RbGaIn2Cl6 (space group R3), on the lattice of RbScIn2Cl6 | DD-r2SCANH | calculated smallest direct gap: 5.179 eV
Mg<sub>2</sub>Zn<sub>5</sub>S<sub>7</sub> (space group R3m), same cell size and shape as Mg<sub>2</sub>Cd<sub>5</sub>S<sub>7</sub> | HSE | calculated smallest direct gap: 2.639 eV